DFT results

Q: What does BEEF-vdW give for Sn at the As position in barium copper arsenide BaCu4As2 (R-3m, No. 166) (1 of 8 replaced) (remark: doubtful: it includes the strain energy of another functional's geometry)?
A: The substitution energy is 0.80 eV.

Task: estimate the LDA result for W at the Ta position in Ta-Ru-Co compound Ta2RuCo5 (Cmmm, No. 65) (1 of 8 replaced).
Answer: density of states within about 0.4 eV of the Fermi level 1.113 states/eV per atom

Q: What does mBEEF give for a (110) slab of Sr-Mg-Ag compound Sr2MgAg (P4/mmm, No. 123) (5.5-Å-thick slab)?
A: The work function is 2.49 eV.

Q: What does optB88-vdW give for Ge at the In position in Ba-Mg-In-Ga compound Ba2Mg4InGa3 (P-4m2, No. 115) (1 of 4 replaced)?
A: The density of states within about 0.4 eV of the Fermi level is 0.633 states/eV per atom.

Q: What does PBEsol+D3 give for a neutral As monovacancy (site 3 of 5) in indium gallium arsenide InGa4As5 (Cm, No. 8) (calculated in a cell of 30 atoms)?
A: The calculated gap between filled and empty levels is 0.000 eV.

Q: What does PBEsol give for Ti at the Al position in calcium aluminum oxide Ca4Al6O13 (I-43m, No. 217) (1 of 12 replaced) (remark: doubtful)?
A: The net spin moment of the cell is 0.479 μB and the largest spin moment on one atom is 0.413 μB.

Task: estimate the TM result for a (111) slab of W-Mo compound WMo (Fd-3m, No. 227) (7.3-Å-thick slab).
Answer: work function 4.32 eV

Task: estimate the PBEsol result for a neutral H interstitial in manganese ruthenium arsenide MnRu2As (P4/mmm, No. 123) (calculated in a cell of 32 atoms) (remark: doubtful: two programs disagree under PBEsol).
Answer: largest spin moment on one atom 3.289 μB

Task: estimate the r2SCAN result for a (101) slab of In-Bi compound InBi (P4/nmm, No. 129) (13.8-Å-thick slab) (remark: doubtful).
Answer: density of states within about 0.2 eV of the Fermi level 0.310 states/eV per atom

Q: What does N12 give for B2 CoGa?
A: The density of states within about 0.4 eV of the Fermi level is 0.619 states/eV per atom.

Task: estimate the MS0 result for N substituting for O (2-fold site) in SrH2PbO2Br2 (Cm) (1 in 16).
Answer: calculated gap between filled and empty levels 1.353 eV

Q: What does LDA give for a neutral Ge monovacancy in GeAl2O4 (Ama2, No. 40) (42-atom simulation cell, with respect to the elemental phases) (remark: doubtful: it includes the strain energy of another functional's geometry)?
A: The defect formation energy is 5.08 eV.

Q: What does HSE06 give for GaBi (P2/m)?
A: The calculated band gap is 0.00 eV.

Q: What does r2SCAN give for a neutral Ir vacancy (next to 10 Ir and 2 Pt) in Ir7Pt (Fm-3m) (32-atom cell)?
A: The mean outward shift of the defect site's first shell of neighbours is -0.019 Å and the largest shift of a host atom is 0.102 Å.

Q: What does PBEsol give for a (001) slab of La-Ru-Sn compound LaRuSn (C2/m, No. 12) (14.9-Å-thick slab)?
A: The density of states within about 0.2 eV of the Fermi level is 0.537 states/eV per atom.

Q: What does r2SCAN give for the W-Mo compound W2Mo9 (C2/m, No. 12)?
A: The density of states within about 0.4 eV of the Fermi level is 0.571 states/eV per atom.

Q: What does r2SCAN give for a (001) slab of β-Sb2O3 (5.4-Å-thick slab)?
A: The ionization potential is 6.08 eV.

Task: estimate the PBEsol result for Sn at the Mg position in Mg-Zr-Rh-Zn compound MgZrRhZn (F-43m, No. 216) (1 of 8 replaced).
Answer: density of states within about 0.4 eV of the Fermi level 0.594 states/eV per atom

Q: What does r2SCAN give for a neutral Ag monovacancy (next to 3 Ag and 3 Te) in Ag8SeTe3 (P1, No. 1) (24-atom simulation cell, with respect to the elemental phases)?
A: The defect formation energy is 0.47 eV.

Q: What does HSE06 give for B substituting for C in BaCN2 (R-3c) (1 in 12)?
A: The substitution energy is 1.16 eV.

Task: estimate the vdW-DF2 result for the calcium copper oxide CaCu2O3 (Pmmn, No. 59).
Answer: density of states within about 0.4 eV of the Fermi level 0.285 states/eV per atom

Q: What does HISS give for a two-dimensional crystal of MoO2Cl2 (Cc, No. 9) (layer number N = 1) (remark: doubtful)?
A: The hole mass (harmonic mean over directions) is 1.879 m_e.

Task: estimate the PBEsol result for the Ru-Co-Cu compound RuCoCu2 (P4/mmm, No. 123).
Answer: volume 11.8 Å³ per atom

Task: estimate the HSE12s result for a (11-20)-oriented slab of Sc-Pd-Zn-Ga compound Sc4PdZnGa2 (approximately 9 Å thick, {110} in cubic notation, with aluminum replacing the outermost gallium).
Answer: work function 3.74 eV